First-principles data

According to r2SCAN+rVV10, BiGaSr (Pnma, No. 62) has a volume of 32 Å³/atom.
At the r2SCAN meta-GGA level, AuPt3La2As4 (P-4m2, No. 115) shows a volume of 20 Å³/atom.
According to r2SCAN meta-GGA, VCr2Tl3Se6 (C2/m, No. 12) has a volume of 24 Å³/atom.
At the r2SCAN meta-GGA level, MnLa3C3 (Cmcm, No. 63) shows a volume of 19 Å³/atom.